Simulation summary

Crystal; Space group; System; Method; Remark; ΔEf [eV]
NaLiY2O4; P21; neutral O vacancy (site 1 of 4), 32-atom cell, from the pure elements; SevenNet-l3i5 (machine-learned potential); -; 7.30
MoWSe2S2; P-6m2, #187; neutral Se-on-W antisite defect (Se_W), relative to the pure elements, supercell of 24 atoms; DFT-LDA; doubtful: it includes the strain energy of another functional's geometry; 5.41
PdBaF4; I4/mcm, #140; neutral vacancy on the Ba sublattice (V_Ba), relative to the pure elements, supercell of 24 atoms; MACE-MPA-0 (machine-learned potential); -; 9.55
Al4CuPt; R-3m, #166; neutral vacancy on the Al sublattice (V_Al) (4-fold site), relative to the pure elements, supercell of 24 atoms; AM05; doubtful: it includes the strain energy of another functional's geometry; 2.18
GaAl2Sb3; P3m1; neutral Al vacancy (site 1 of 2), 24-atom cell, from the pure elements; DFT (PBEsol); doubtful; 2.15
Hf2TaC3; P-3m1; neutral C vacancy (next to 3 Hf and 3 Ta), 24-atom cell, from the pure elements; AM05; doubtful: it includes the strain energy of another functional's geometry; 1.23
Al4CuRu; I422, #97; neutral Ru-on-Cu antisite defect (Ru_Cu), relative to the pure elements, supercell of 24 atoms; MACE-MPA-0 (machine-learned potential); -; 0.18
Pt3TeS3Se2; Cm, #8; neutral Se-on-S antisite defect (Se_S) (site 2 of 3), relative to the pure elements, supercell of 27 atoms; r2SCAN+rVV10; doubtful: it includes the strain energy of another functional's geometry; 0.09
W2MoSi6; Fmmm; neutral Si vacancy (next to 3 Mo, 5 Si and 2 W), 27-atom cell, from the pure elements; r2SCAN+SOC; doubtful: it includes the strain energy of another functional's geometry; 2.80
Ni3CoSi8; Pm-3m, #221; neutral vacancy on the Si sublattice (V_Si), relative to the pure elements, supercell of 24 atoms; DFT-LDA; doubtful: it includes the strain energy of another functional's geometry; 1.86
GeBi2Sb2Te7; P3m1, #156; neutral Sb-on-Te antisite defect (Sb_Te) (site 5 of 7), relative to the pure elements, supercell of 36 atoms; optB86b-vdW; doubtful: it includes the strain energy of another functional's geometry; 1.04
tetragonal WMgSr2O6; -; neutral vacancy on the Mg sublattice (V_Mg), relative to the pure elements, supercell of 40 atoms; r2SCAN+D3(BJ)-ATM; -; 10.21
Ge7Si; R3; neutral Si vacancy, 32-atom cell, Si-rich; DFT (PBEsol); doubtful: it includes the strain energy of another functional's geometry; 0.47
TaMoS4; P-6m2; neutral Mo vacancy, 24-atom cell, from the pure elements; PET-OMat-S (machine-learned potential); doubtful: it includes the strain energy of another functional's geometry; 6.41
Hf3TiO8; I-42m; neutral Hf vacancy (4-fold site), 24-atom cell, from the pure elements; DFT (PBEsol); doubtful; 17.09
SnSi3Ge4; P-43m, #215; neutral Sn-on-Si antisite defect (Sn_Si), relative to the pure elements, supercell of 32 atoms; PET-OMat-S (machine-learned potential); -; 0.09